r²SCAN gives B₂CIr₂Y (space group I4/mmm, No. 139) a K0 of 242 GPa.
r²SCAN gives GaGePt₂ (space group P2₁/m, No. 11) a Ge 4s orbital occupancy per atom of 1.5, an occupied Ge 4s band centre relative to EF of -9.22 eV, a Ge 4p orbital occupancy per atom of 2.6 and an occupied Ge 4p band centre relative to EF of -4.43 eV.